{"formula": "Cd3HgZnTe5", "sg": "R3m", "case": "(11-20) surface, 6.9 Å film", "xc": "DFT-PBE", "electron affinity χ [eV]": 3.94}
{"formula": "Ga2SeS", "sg": "P3m1", "case": "sheet, 2 layers", "xc": "DFT-r2SCAN", "electron affinity χ [eV]": 3.68}